Simulation summary

We ran vdW-DF2 on H adatom on clean Pd(111) (at an adsorbate coverage of 0.95 per square nanometre) and found that its shortest H_ads–Pd_surf bond distance is 1.82 Å.